First-principles data

PBEsol on r2SCAN geometries predicts that a single interstitial Ag atom in a-Ni₅₀Zr₅₀ (geometry-optimized from the largest cavities, site average) (remark: the same calculation in r2SCAN missed its lab check; a learned potential made the glass; single hops understate the barrier to diffusion) has a min Em (single hop) of 1.26 eV.